1. hexagonal gallium nitride GaN (No. 186), wurtzite-type, uniaxial tension along [21̄1̄0] superimposed on a constant 4 GPa hydrostatic pressure, other stresses relaxed, stress and strain excluding the hydrostatic preload: RPBE true stress σ at a tensile strain of 15% 28.8 GPa, true stress σ at a tensile strain of 17.5% 31.2 GPa, true stress σ at a tensile strain of 20% 32.9 GPa, true stress σ at a tensile strain of 22.5% 34.0 GPa, true stress σ at a tensile strain of 25% 34.3 GPa, true stress σ at a tensile strain of 27.5% 33.9 GPa
2. amorphous SiO₂ with a surface OH density of 4.1 nm⁻², etch step (*O)2SiF2 + COF2(g) → (*O)SiF3 + *OCOF (COF2 breaking the Si-O back bond; once the site has reacted with 1 HF), Si center, neighbors before reaction F (1.57 Å), F (1.58 Å), O (1.59 Å) and O (1.61 Å), scission of the 1.61 Å bond, 1.45 nm² cell: r2SCAN+rVV10 (remark: one patch of a glass that a learned potential made; one site of one small amorphous model; the surface is metastable, as it has a lower form) pre-reaction highest occupied energy level of the slab with respect to vacuum -8.03 eV, energy of the lowest unoccupied state of the initial slab, referenced to vacuum -1.70 eV, change Δp in the outward component of the cell's electric dipole moment from the starting surface to the activated complex -0.45 e Å